According to r²SCAN, a Zn atom (bonded to 3 O; 2.96 Å from the defect) at interstitial H (charge -1; as a hydroxyl; nearest metals Ga at 2.5 Å, In at 2.7 Å, Zn at 3.0 Å, In at 3.4 Å and In at 3.5 Å) in amorphous InGaZnO4 cooled from the melt at 270 K/ps (remark: not checked against measurements; a learned potential made the glass; it may ionize in a larger cell; metals trap two of the electrons, and in HSE06 such forms are almost never as stable as charge +1; without the cell's charged background, about 0.2 eV higher per unit of positive charge; with the core hole its sign may differ) has a Zn 1s binding energy shift in the initial-state approximation, relative to the Zn mean in the pristine film of 0.26 eV and an initial-state ΔBE(Zn 1s) vs. the same atom without the defect of -0.16 eV.